Calculated properties

With DFT (r2SCAN), we obtain for a near-interface V_O at Si(001)/SiO2, interface model 3 (5.7 Å into the amorphous SiO2 from interface 1, total charge 0, reaction: Si-Si + a free H atom → Si• + H-Si, or a bridge of H) (remark: one path at one site in one model; the start is hardly a minimum; not checked against measurements) a relative energy of the initial state, neutral site plus free H atom as reference of -0.09 eV.
Calculations on near-interfacial V_O in model 2 of an amorphous HfO2/SiO2 bilayer, both layers amorphous (5.3 Å into the amorphous SiO2 from interface 1, total charge 0, reaction: Si-Si + a free H atom → Si• + H-Si, or a bridge of H) with r2SCAN+rVV10 (remark: one path at one site in one model; not checked against measurements) yield a relative energy of the initial state, neutral site plus free H atom as reference of -0.14 eV, an E_TS − E(neutral site) − E(free H atom) of -0.05 eV and a ΔE_FS vs. the neutral site and an isolated H atom of -1.88 eV.
Calculations on an O vacancy near the interface of SiO2 on the polar faces of GaN (3.0 Å into the amorphous SiO2 from interface 1, the Ga face, (0001), of GaN against SiO2, total charge 0, reaction: among the atoms of Si-Si + a free H atom, a step that breaks Ga-O and forms Si-H) with hybrid DFT (HSE06) (remark: one path at one site in one model; the start was held apart, and is no minimum; not checked against measurements) yield a relative energy of the initial state, neutral site plus free H atom as reference of -0.98 eV.